LaWO₅ (space group P2₁/c, No. 14) by r2SCAN+rVV10 => ρ_calc 6.02 g/cm^3, energy above the convex hull of competing phases 112 meV/atom, crystal binding energy relative to isolated atoms 6.59 eV/atom
MgAl2SnO6 (space group Pna21) by DFT-r2SCAN => ρ_calc 4.65 g/cm^3, crystal binding energy relative to isolated atoms 5.69 eV/atom
Sr₅Sb₄ (space group Cmce, No. 64), no spin by DFT-r2SCAN => ρ_calc 4.76 g/cm^3, crystal binding energy relative to isolated atoms 3.38 eV/atom
GaHfN (space group R-3m, No. 166) by DFT-r2SCAN => ρ_calc 9.33 g/cm^3, energy above the convex hull of competing phases 174 meV/atom, crystal binding energy relative to isolated atoms 5.77 eV/atom, N(EF) 0.25 per eV per atom
MgSnO (space group I4/mmm, No. 139) by r2SCAN+rVV10 => ρ_calc 5.14 g/cm^3, energy above the convex hull of competing phases 284 meV/atom, crystal binding energy relative to isolated atoms 4.44 eV/atom, N(EF) 0.17 per eV per atom
Ta₅Ge (space group Pnna, No. 52) by DFT-r2SCAN => ρ_calc 15.53 g/cm^3, energy above the convex hull of competing phases 50 meV/atom, crystal binding energy relative to isolated atoms 7.45 eV/atom, N(EF) 0.84 per eV per atom
Cu₃FeO₆ (space group Ibca, No. 73) by r2SCAN+U => ρ_calc 5.67 g/cm^3, energy above the convex hull of competing phases 154 meV/atom, N(EF) 0.17 per eV per atom
Cu4WSe5 (space group P2/c) by r2SCAN+rVV10 => ρ_calc 6.57 g/cm^3, energy above the convex hull of competing phases 51 meV/atom, crystal binding energy relative to isolated atoms 4.11 eV/atom, N(EF) 0.33 per eV per atom
Ni₂ZrS₄ (space group I4₁/a, No. 88) by r2SCAN+rVV10 => ρ_calc 4.91 g/cm^3, crystal binding energy relative to isolated atoms 5.03 eV/atom
CdBr₂Cl₃ (space group P-1, No. 2), no spin by r2SCAN+rVV10 => ρ_calc 3.72 g/cm^3, crystal binding energy relative to isolated atoms 2.09 eV/atom
Tl₂Mg₃PdO₈ (space group R-3m, No. 166) by DFT-r2SCAN => ρ_calc 7.00 g/cm^3, energy above the convex hull of competing phases 15 meV/atom, crystal binding energy relative to isolated atoms 4.26 eV/atom
AgCuPtS₂ (space group P-4m2, No. 115) by r2SCAN+rVV10 => ρ_calc 8.13 g/cm^3, energy above the convex hull of competing phases 54 meV/atom, crystal binding energy relative to isolated atoms 4.18 eV/atom, N(EF) 0.36 per eV per atom
MoPt3P5 (space group P21/c) by r2SCAN+rVV10 => ρ_calc 10.08 g/cm^3, energy above the convex hull of competing phases 119 meV/atom, crystal binding energy relative to isolated atoms 5.29 eV/atom, N(EF) 0.18 per eV per atom
Fe₃O₂F₅ (space group P2₁/c, No. 14) by r2SCAN+U => ρ_calc 4.21 g/cm^3, energy above the convex hull of competing phases 33 meV/atom
Ba₂Si(BF₄)₂F₆ (space group C2/m, No. 12) by DFT-r2SCAN => ρ_calc 4.03 g/cm^3, energy above the convex hull of competing phases 19 meV/atom, crystal binding energy relative to isolated atoms 5.38 eV/atom
strontium peroxide (space group P6₃/mmc, No. 194) by DFT-r2SCAN => ρ_calc 3.99 g/cm^3, energy above the convex hull of competing phases 204 meV/atom, crystal binding energy relative to isolated atoms 4.39 eV/atom [observed: SrO2 (I4/mmm): density = 4.78 g/cm³]
SrMn₂PtTe₆ (space group Pm, No. 6) by DFT-r2SCAN => ρ_calc 6.34 g/cm^3, energy above the convex hull of competing phases 81 meV/atom, crystal binding energy relative to isolated atoms 3.45 eV/atom, N(EF) 0.19 per eV per atom
BaCaNi3Ge2 (space group Pmma) by DFT-r2SCAN => ρ_calc 5.91 g/cm^3, energy above the convex hull of competing phases 44 meV/atom, crystal binding energy relative to isolated atoms 4.13 eV/atom, N(EF) 0.53 per eV per atom
GeI2 (space group Fd-3m) by DFT-r2SCAN => ρ_calc 4.84 g/cm^3, energy above the convex hull of competing phases -13 meV/atom, crystal binding energy relative to isolated atoms 2.44 eV/atom [observed: GeI2 (P-3m1): cohesive energy = 2.31 eV per atom (heats of formation)]
CaMnN₂ (space group Fdd2, No. 43) by DFT-r2SCAN => ρ_calc 4.08 g/cm^3, energy above the convex hull of competing phases 93 meV/atom, crystal binding energy relative to isolated atoms 4.51 eV/atom, N(EF) 0.15 per eV per atom
MnCo₂CuInSi (space group P4mm, No. 99) by DFT-r2SCAN => ρ_calc 8.19 g/cm^3, energy above the convex hull of competing phases 172 meV/atom, crystal binding energy relative to isolated atoms 4.12 eV/atom, N(EF) 0.27 per eV per atom
Ta3Te (space group Cmcm) by DFT-r2SCAN => ρ_calc 11.35 g/cm^3, energy above the convex hull of competing phases 132 meV/atom, crystal binding energy relative to isolated atoms 6.61 eV/atom, N(EF) 0.84 per eV per atom
γ-CuI (space group F-43m) by DFT-r2SCAN => ρ_calc 5.79 g/cm^3, energy above the convex hull of competing phases 22 meV/atom, crystal binding energy relative to isolated atoms 2.77 eV/atom [observed: density = 5.67 g/cm³ (cubic, 298 K), cohesive energy = 2.65 eV per atom]
TiGe₂N₄ (space group P-3m1, No. 164) by r2SCAN+rVV10 => ρ_calc 5.28 g/cm^3, energy above the convex hull of competing phases 50 meV/atom, crystal binding energy relative to isolated atoms 5.30 eV/atom
MgPdSb₂Te₂ (space group P2₁, No. 4), no spin by r2SCAN+rVV10 => ρ_calc 6.72 g/cm^3, crystal binding energy relative to isolated atoms 3.18 eV/atom, N(EF) 0.249 per eV per atom
BaMoAgP₃ (space group Pm, No. 6) by DFT-r2SCAN => ρ_calc 5.41 g/cm^3, energy above the convex hull of competing phases 76 meV/atom, crystal binding energy relative to isolated atoms 4.11 eV/atom, N(EF) 0.20 per eV per atom
BaPt₅In₂ (space group C2/m, No. 12) by DFT-r2SCAN => ρ_calc 13.69 g/cm^3, energy above the convex hull of competing phases 54 meV/atom, crystal binding energy relative to isolated atoms 5.04 eV/atom, N(EF) 0.48 per eV per atom
NbSn₂Bi (space group P4/nmm, No. 129) by r2SCAN+rVV10 => ρ_calc 8.10 g/cm^3, energy above the convex hull of competing phases 174 meV/atom, crystal binding energy relative to isolated atoms 4.01 eV/atom, N(EF) 0.48 per eV per atom
Cs₃MgInSn₃ (space group P2₁/m, No. 11) by DFT-r2SCAN => ρ_calc 3.98 g/cm^3, energy above the convex hull of competing phases 30 meV/atom, crystal binding energy relative to isolated atoms 2.31 eV/atom
YPt₆In₂ (space group R3m, No. 160) by DFT-r2SCAN => ρ_calc 14.28 g/cm^3, crystal binding energy relative to isolated atoms 5.41 eV/atom, N(EF) 0.489 per eV per atom
TiBN₂ (space group P2₁, No. 4) by DFT-r2SCAN => ρ_calc 4.08 g/cm^3, energy above the convex hull of competing phases 93 meV/atom, crystal binding energy relative to isolated atoms 6.68 eV/atom, N(EF) 0.21 per eV per atom
Hf₃WN₆ (space group Cmc2₁, No. 36) by DFT-r2SCAN => ρ_calc 10.93 g/cm^3, energy above the convex hull of competing phases 43 meV/atom, crystal binding energy relative to isolated atoms 7.01 eV/atom